Within HSE06+D3, HfN2O6F2 (space group P-3m1) is found to have a density of 4.314 g/cm³, a mean distance to the nearest neighbour of 1.397 Å, a lattice constant a of 5.029 Å and a mean distance from the N site to its 4 nearest neighbours of 1.343 Å.